DFT results

DFT (PBEsol) predicts that Pca2_1 HfO2:(La,Gd) with 3.12% La and 3.12% Gd on the cation sublattice and 1.56% charge-compensating V_O on the O sublattice (stress-free, one quasi-random Hf30LaGdO63 cell, uniform polarization reversal with oxygen crossing the cation planes, through Pbcm) (remark: the same calculation in r2SCAN+rVV10 missed its lab check; real films switch at far lower fields) has a forward-switching intrinsic Ec, from the steepest gradient of the energy–polarization path of 18.3 MV/cm and a homogeneous-switching coercive field from the path's steepest slope, backward of 18.5 MV/cm.
LAK on r2SCAN geometries gives an O atom (bonded to 3 In; 2.94 Å from the defect) at an O vacancy (charge +2; the missing O was bonded to 2 In, 1 Ga and 1 Zn; nearest metals In at 2.3 Å, In at 2.3 Å, Zn at 2.5 Å, Ga at 2.9 Å and Ga at 3.2 Å) in amorphous-phase InGaZnO4 (remark: such values missed their lab check; a learned potential made the glass) a ¹⁷O C_Q of 4.76 MHz.
r2SCAN+rVV10//rev-vdW-DF2 predicts that NH3 adsorbed on Ru(0001) precovered with 0.6 cymene per nm² (1.59 nm² cell, cymene: p-cymene) (remark: the same calculation in rev-vdW-DF2 missed its lab check on clean surfaces; the clean surface's cell may differ in width) has an adsorption energy difference from the bare surface (positive if weaker) of 0.17 eV.
ωB97M-V//ωB97X-D3(BJ) predicts that gaseous IF2 (name: iodine difluoride) has an I 5p AO contribution to the ionized MO (vertical ionization) of 77 %, a F 2p AO contribution to the ionized MO (vertical ionization) of 22 % and a √⟨r²⟩ of the orbital emptied upon vertical ionization of 1.5 Å.
PBE0-D3(BJ)//ωB97X-D3(BJ) gives the gas-phase DI channel e⁻ + TeH(SH) → 2e⁻ + Te(SH)⁺ + H (remark: not checked against measurements; a ground state's spin is unsure) a thermochemical threshold at 0 K of 10.99 eV.
transition-state theory on optB88-vdW//r2SCAN+rVV10 gives the reaction AlMe3 → AlMe2* + Me* (AlMe3 = trimethylaluminium) on amorphous Al2O3 with 7.2×10¹⁴ OH/cm² (1.11 nm² cell, gas at 10 Pa) (remark: r2SCAN+rVV10 missed its lab check on sticking probabilities; includes a surface proton's move; one patch of a glass that a learned potential made; other bonds change too; the product can fall back, so it assumes a further step that takes 1 s; the slab has a lower form; with estimated vibrations) a common logarithm of the net per-site reaction rate in s⁻¹ at 150 °C, competition from other reactions ignored of 1.0, a common logarithm of the net per-site reaction rate in s⁻¹ at 250 °C, competition from other reactions ignored of 0.5, a common logarithm of the net per-site reaction rate in s⁻¹ at 350 °C, competition from other reactions ignored of -0.8 and a common logarithm of the net per-site reaction rate in s⁻¹ at 450 °C, competition from other reactions ignored of -2.8.
rev-vdW-DF2//PBE0-D3(BJ) predicts that the gas-phase reaction Zr2Cl8 → 2 ZrCl4 (remark: not checked against measurements) has an enthalpy change of dissociation at 298 K of 27.3 kJ mol⁻¹.
optB88-vdW//r2SCAN+rVV10 gives the reaction aniline → NHPh* + H* (by N-H scission) on a-HfO2 with 6.7 F/nm² (1.19 nm² cell) (remark: r2SCAN+rVV10 missed its lab check on barriers; one patch of a glass that a learned potential made; the slab has a lower form) a transition-state energy relative to the separated reactants of -0.24 eV.
r2SCAN+rVV10 on r2SCAN geometries gives Mo interstitial in a-Al2O3 (charge +1, Fermi level at mid-gap, mean over cells' lowest sites) (remark: not checked against measurements; a learned potential made the glass; the glass settled further in some cells) a solution energy relative to bulk Mo of 3.58 eV and a solution energy (atomic Mo reference) of -2.41 eV.
scalar-relativistic r2SCAN predicts that a free pair of neutral beryllium and chlorine atoms (lowest electronic state found, relative to the separate atoms) (remark: not checked against measurements) has an interaction potential at an internuclear distance of 0.07 Å of 8842.0 eV, an interaction potential at an internuclear distance of 0.1 Å of 5259.9 eV, an interaction potential at an internuclear distance of 0.125 Å of 3707.7 eV, an interaction potential at an internuclear distance of 0.15 Å of 2751.6 eV, an interaction potential at an internuclear distance of 0.2 Å of 1684.4 eV and an interaction potential at an internuclear distance of 0.25 Å of 1118.0 eV.
BEEF-vdW on rescaled rev-vdW-DF2 geometries gives W in place of one Ti atom 3.8 Å below the Si/Ti-terminated Ti5Si3(0001) surface (remark: the same calculation in rev-vdW-DF2 missed its lab check on pure metals; not fully relaxed) a substitution energy E_sub (W on the Ti site, elemental solid reference states) of 0.53 eV.
HSE06 + Boltzmann transport with a constant relaxation time predicts that GeNV3 (space group Cmcm) (r2SCAN structure, axes a < c < b) (remark: the same calculation in r2SCAN missed its lab check on Hall coefficients for a constant mean free path; a lower, magnetic state may exist; a component's sign depends on the scattering that is assumed) has a weak-field ordinary Hall coefficient at 295 K with the magnetic field along the a axis of -1.22 ×10⁻¹⁰ m³/C, a low-field Hall coefficient R0 for H ∥ b at T = 295 K of -0.757 ×10⁻¹⁰ m³/C, an initial slope dρ_H/dB of the ordinary Hall resistivity at 295 K for B ∥ c (negative if electron-like) of -5.79 ×10⁻¹⁰ m³/C and a directional mean of the ordinary Hall coefficient for ωcτ ≪ 1 at 295 K (RH < 0 for electrons) of -2.59 ×10⁻¹⁰ m³/C.
transition-state theory on optB88-vdW//r2SCAN+rVV10 (no better than guessing on published processes) predicts that the initial uptake of HfCl4 after the inhibitor trimethoxy(propyl)silane (100 Pa; a full layer wherever it stays) on bare W(110) versus amorphous SiO2 with 4.1 OH per nm² (precursor at 10 Pa) (remark: r2SCAN+rVV10 missed its lab check on sticking probabilities; first steps on ideal surfaces, not a film's selectivity; one patch of a glass that a learned potential made; the slab has a lower form; this approach missed its lab check on selectivity) has a lg of the substrate-to-substrate uptake rate ratio, W(110) divided by SiO2, T = 150 °C of 0.0.
rev-vdW-DF2 gives Si2W(112) (space group I4/mmm) (outer planes as cut: Si/Si/W/Si at depths of 0.0/0.7/1.3/2.0 Å, axes: 3.2 × 3.2 × 7.9 Å) (remark: not checked against measurements) a surface energy γ (at mid-range chemical potentials) of 2.22 J m-2, a surface energy γ (Si-poor limit) of 2.39 J m-2 and a surface energy γ (Si-rich limit) of 2.05 J m-2.
rev-vdW-DF2//r2SCAN+rVV10 predicts that the reaction In-O-H* + Hf(NMe2)4 → In-O-Hf(NMe2)3* + HNMe2 (next cycle's ligand exchange; following O-H* + InMe3 → O-InMe2* + CH4 and then O-InMe2* + H2O → O-InMe(OH)* + CH4 and then O-InMe(OH)* + H2O → O-In(OH)2* + CH4; the grafted In is bonded to one O and one OH of the surface) on α-cristobalite SiO2(101) with 4.9 single silanols per nm² (1.63 nm² cell) (remark: r2SCAN+rVV10 missed its lab check on barriers; a barrierless path may exist; a lower path may exist) has an activation energy with respect to the adsorbed reactant of 0.44 eV, a transition-state energy relative to the separated reactants of -1.54 eV, a ΔE‡_rev (adsorbed products) of 1.06 eV and an overall activation energy, largest rise from any state to a later one, with desorption included of 1.34 eV.
LAK on r2SCAN geometries predicts that an In atom (bonded to 6 O; 2.74 Å from the defect) at an O vacancy (charge +2; the missing O was bonded to 3 In and 1 Ga; nearest metals Ga at 2.0 Å, In at 2.3 Å, In at 2.5 Å, In at 2.7 Å and In at 3.3 Å) in amorphous In-Ga-O with In:Ga = 1:1 (remark: such values missed their lab check, which had only other elements; a learned potential made the glass; the sign means little, as η is near 1) has a ¹¹⁵In quadrupolar coupling constant C_Q of -157 MHz.
PBEsol on r2SCAN+rVV10 geometries predicts that a free-standing (011) film of 8 cation layers cut from polar orthorhombic (Pca21) ZrO2 (polar axis c, with 1 × (O added as a peroxide) on each face per 38 Å² cell, faces named by its polarization as cut) (remark: not checked against measurements) has an energy of the parent bulk crystal relative to the bulk monoclinic (P21/c) phase of 52.3 meV per cation.
LC-ωPBE-D3(BJ)/SMD//B3LYP-D4 predicts that Ga-P bond breaking by HF(aq) in GaP modeled as a Ga(OH)2(H2O)-PH2 cluster (2 further explicit waters, etchant at 1 mol/L, a path on which the metal first binds the new group) (remark: this method missed its lab check; in ωB97M-V/SMD it lies below a neighboring minimum, so is no barrier from that side; includes the metal's uptake of water; the metal may hold too few waters) has a Gibbs free energy of TS3 (Ga-P bond cleavage) relative to the separated reactants at 25 °C of -13.5 kJ mol⁻¹.
r2SCAN on r2SCAN+rVV10 geometries predicts that an N atom (bonded to 2 C and Si) of intact adsorbed SiH3(NiPr2) on pristine TiN(100) (coverage 0.86 per nm²) (remark: the hole is probably overscreened in this small cell) has a N Bader charge (core-hole state, incl. hole charge) of -1.30 e and an extra electrons in the adsorbate's Bader volumes with the core hole relative to the ground state (overestimate of charge transfer) of 0.43.
rev-vdW-DF2 gives the reaction SiI3N(CH3)2* → SiI2N(CH3)2* + I* on Si-terminated C54-TiSi2(111) (remark: this method missed its lab check) an energy barrier for the surface reaction from the adsorbed initial state of 0.27 eV and an Ea,app (from the gas-phase reactant) of -0.65 eV.
DD-PBE0 gives H interstitial in amorphous In-Ga-Zn-O (In:Ga:Zn = 5:1:6) (mean over sites) (remark: a learned potential made the glass; not checked against measurements; some of its traps are shallow in r2SCAN, and may ionise in a larger cell) an energy of a hydroxyl group with two neighbouring trapped electrons, referenced to the hydride (net charge -1) of -0.48 eV.
ωB97X-D3(BJ) gives gaseous NbCl4(NHMe)⁺ (doublet, cation of: tetrachloro(methylamido)niobium) (remark: the ion is at best metastable) a Nb partial atomic charge (Hirshfeld) of 0.82 e, a per-atom Cl Hirshfeld charge of -0.04 e, a Hirshfeld charge on the methylamido ligand of 0.30 e, a Hirshfeld Nα − Nβ for the Nb atom of 0.01, a Hirshfeld ρs per Cl atom of 0.01 and a Hirshfeld spin population on the methylamido ligand of 0.93.
rev-vdW-DF2//r2SCAN+rVV10 gives the reaction GeCl2(g) → GeCl2* (addition to dangling bonds; the Ge atom bridges the two sites) at two neighbouring atoms of a step's edge (bare Si and bare Si) on 2×1-reconstructed Si(001) with unrebonded SB steps, otherwise H-terminated (4.73 nm² cell) (remark: not checked against measurements; its electronic state is in doubt; one of the step's bonds has already formed) a ΔE_ads before reaction (negative if bound) of -1.18 eV.
RPBE//rev-vdW-DF2 predicts that CCHCCHC* on Ni(111) (remark: the same calculation in rev-vdW-DF2 missed its lab check) has a ΔEf [CH4(g)/H2(g) reference] of 8.17 eV.